Calculations on an O_i (q = 0) center in Ta4CoAl in P4/mcc, No. 124 (24-atom host supercell) with r2SCAN meta-GGA yield a N(E) within ~0.4 eV of EF of 0.733 states/eV per atom. Calculations on Al substituting for Zn (5-fold site) in Sr3Ag3Zn8 in C2/m (1 in 16) with DFT (PBEsol) yield a N(E) within ~0.4 eV of EF of 0.452 states/eV per atom. With BEEF-vdW, we obtain for a Ta_Ti center in C40 TiSi2 (Ta doping level: 16.7%) a N(E) within ~0.4 eV of EF of 0.374 states/eV per atom. With HSE06 hybrid DFT, we obtain for a Va_Nb (q = 0) center (site 1 of 4) in Nb15Ru in Pm-3m, No. 221 (32-atom host supercell) a N(E) within ~0.4 eV of EF of 1.004 states/eV per atom.